Computed values

Crystal & System & Functional & Remark & Result \\
\hline
thermally driven atomic layer deposition of RhSi on RhSi(011) (MnP prototype, b < a < c, Si termination) with the [RhCl(PF3)2]2 half-cycle followed by the SiH3CH3 half-cycle & doses: 10 Pa for 2 s then 100 Pa for 10 s, with 5 s purges & a mean-field microkinetic model on r2SCAN+rVV10//rev-vdW-DF2 (worse than guessing on published processes) & this model missed its lab check; growth from the precursor alone may be false; some by-products' volatility is assumed; saturation is unsure, as dense layers rebuild the surface; self-limited growth, with solid C favoured & net Rh atom uptake per ALD cycle at 300 °C 1.6 atoms/nm²; net Si atom uptake per ALD cycle at 300 °C 2.1 atoms/nm² \\
thermal ALD of Rh on Rh(111) from Rh(EtCp)(chd), then N2H4 & doses: 10 Pa for 2 s then 100 Pa for 10 s, with 5 s purges, chd: 1,3-cyclohexadiene & a mean-field microkinetic model on optB88-vdW//rev-vdW-DF2 (worse than guessing on published processes) & this model missed its lab check; the model has no sink for the precursor's carbon, so any that stays limits growth; self-limited growth & net Rh atom uptake per ALD cycle at 400 °C 1.5 atoms/nm² \\